A Pt atom (bonded to 6 C, and to Ru of the surface) of intact adsorbed Pt(MeCp)Me3 on clean Ru(0001) surface (θ = 0.99 nm⁻²) was studied in r2SCAN+rVV10 (remark: partly dissociated, with a bond stretched by over 18%; at best metastable, as a reacted form is lower), where its minimum bond distance r_min(Pt–C) equals 2.10 Å, its longest Pt-C bond distance equals 2.35 Å, its adsorbate–substrate bond distance d(Pt–Ru) equals 2.90 Å and its Δz above the uppermost heavy atom of the adsorbate-free surface equals 2.6 Å.